We ran HSE06 (with r2SCAN's spin-orbit coupling added) on Ba₇Hf₄O₁₃(O₂)₂ [C2/c] (gap: HSE06, wavelength: 589, thickness: 500) and found that its calculated band-gap energy (incl. SOC) is 4.78 eV and its calculated direct–fundamental bandgap difference ΔEg with spin-orbit coupling (SOC) is 0.34 eV. We ran DFT-HSE06 on Cu₄Al₂₀TeS₃₁ [R3m] and found that its calculated band-gap energy (incl. SOC) is 2.31 eV. We ran r2SCANh on TlAg₃₁O₁₆N₁₆S₈ [P1] and found that its calculated band-gap energy (incl. SOC) is 1.73 eV, its crystal density is 6.54 g/cm^3 and its energy above the lowest-energy combination of other phases is 410 meV per atom. We ran DFT-HSE06 on Gd₁₂Ga₄O₂₃ [Pm] and found that its calculated band-gap energy (incl. SOC) is 3.23 eV.